Calculated properties

Calculations on a threefold-coordinated Si atom with one dangling bond and three Si neighbours, near the interface between Al₂O₃ and Si(001) (0.9 Å into the Si from interface 1, the upper (001) face of Si against Al2O3, total charge 0, reaction: Si-H + NH3 → Si-NH2 + H2) with HSE06 (remark: one path at one site in one model; an end point may not be fully relaxed; not checked against measurements) yield an energy of the reaction end point, taking the isolated charge-neutral passivated site plus NH₃(g) as zero of 0.34 eV.